Computed values

- thermal ALD of Ru on Ru(0001) from Ru(Me-amd)2(CO)2, then Zn(C2H5)2, doses: 10 Pa for 2 s then 100 Pa for 10 s, with 5 s purges, Me-amd: N,N'-dimethylacetamidinate: a mean-field microkinetic model on optB88-vdW//rev-vdW-DF2 (worse than guessing on published processes) (remark: this model missed its lab check; the model has no sink for the precursor's carbon, so any that stays limits growth; no growth of Ru, with solid C favoured; that may be false, as this functional puts deposition too far uphill) net per-cycle Ru growth at 100 °C 0.00 atoms/nm², net per-cycle Ru growth at 200 °C 0.00 atoms/nm², net per-cycle Ru growth at 300 °C 0.00 atoms/nm², net per-cycle Ru growth at 400 °C 0.00 atoms/nm²